HSE06 on r2SCAN geometries gives an O atom (bonded to 3 In and 1 Zn; 3.27 Å from the defect) at interstitial H (charge -1; as H on metal; nearest metals Zn at 1.7 Å, In at 1.8 Å, Zn at 2.7 Å, Zn at 2.8 Å and Zn at 2.8 Å) in amorphous In-Zn oxide (In:Zn = 1:1) (remark: such values missed their lab check; a learned potential made the glass; usually not the lowest form at this charge) a ¹⁷O quadrupolar coupling constant C_Q of -2.72 MHz.